[r2SCAN with a full core hole] InGaZnO4 quenched into the amorphous state at 270 K ps⁻¹, O atom (neighbours In at 2.05 Å (which has 5 O), Zn at 2.09 Å (5 O), In at 2.11 Å (5 O), In at 2.45 Å (6 O)), defect-free, quenched sample 6, 1 eV broadening, energy scale calibrated to ZnO's measured peak (remark: such values missed their lab check; a learned potential made the glass): onset of the O K-edge absorption (where the cross-section reaches 0.25 Mb) = 531.53 eV, centroid of the O K-edge absorption (over 528 to 548 eV) = 538.29 eV, peak energy of the O K-edge absorption (1st of 3 peaks) = 532.9 eV, peak energy of the O K-edge absorption (2nd of 3 peaks) = 534.8 eV, peak energy of the O K-edge absorption (3rd of 3 peaks) = 539.8 eV